Simulation summary

Task: estimate the HSE06 result for MgLaCuP₂ (P3m1).
Answer: Debye temperature ΘD from the average sound velocity 386.0 K

Q: What does HSE06 give for SrGe₄O₉ (C2)?
A: The Debye temperature ΘD from the average sound velocity is 487.2 K.

Q: What does PBEsol give for LiZnP (P63mc)?
A: The Debye temperature ΘD from the average sound velocity is 472.2 K.

Task: estimate the PBEsol result for La₂Fe₂Al₂C (C2/m).
Answer: Debye temperature ΘD from the average sound velocity 296.1 K

Q: What does PBEsol give for HfTiMnRh (P4mm)?
A: The Debye temperature ΘD from the average sound velocity is 369.9 K.

Task: estimate the PBEsol result for Be₂SSe (I4̄2d).
Answer: Debye temperature ΘD from the average sound velocity 548.5 K

Task: estimate the PBEsol result for TaMoPt₂Al₄ (Pmmm).
Answer: Debye temperature ΘD from the average sound velocity 331.2 K

Q: What does PBEsol give for Nb₂Mo₄IrPt (Pmmm)?
A: The Debye temperature ΘD from the average sound velocity is 372.5 K.

Task: estimate the PBEsol result for Ru₇Cu (Cmm2).
Answer: Debye temperature ΘD from the average sound velocity 501.3 K

Q: What does PBEsol give for ScHfIrPd (F4̄3m)?
A: The Debye temperature ΘD from the average sound velocity is 237.9 K.

Task: estimate the BEEF-vdW result for Ca₆SiGeO₂ (Fm3̄m).
Answer: Debye temperature ΘD from the average sound velocity 484.6 K

Q: What does BEEF-vdW give for CdMg₃O₄ (Cmmm)?
A: The Debye temperature ΘD from the average sound velocity is 630.6 K.

Task: estimate the PBEsol result for RbKZn₂P₂ (P3̄m1).
Answer: Debye temperature ΘD from the average sound velocity 318.8 K

Task: estimate the PBEsol result for Pt₃Pd₃Ge₂Si (Amm2).
Answer: Debye temperature ΘD from the average sound velocity 270.8 K

Task: estimate the SevenNet-l3i5 (machine-learned potential) result for Gd₃GaO (P4̄m2).
Answer: Debye temperature ΘD from the average sound velocity 245.2 K

Q: What does MACE-MPA-0 (machine-learned potential) give for Ga₅As₄Sb (Cm)?
A: The Debye temperature ΘD from the average sound velocity is 271.0 K.